Simulation summary

crystal & case & method & remark & Ce-projected weight of the conduction-band edge [%] & CBM spin splitting (minority − majority) [eV] \\
\hline
MgZnO2 (Pmc21) with Ce on 12.5% of the Mg sites (2.6×10²¹ cm⁻³) & ordered alloy, periodic array of neutral dopants, at the undoped r2SCAN lattice, no spin-orbit coupling & TASK on r²SCAN geometries & not checked against measurements & 6.5 & 0.117 \\